Task: estimate the DFT (r2SCAN) result for LuAg4Zn2 (space group I4/mmm).
Answer: E_form -0.14 eV per atom

Task: estimate the DFT (r2SCAN) result for ZnGeF6 (space group R-3).
Answer: E_form -2.65 eV per atom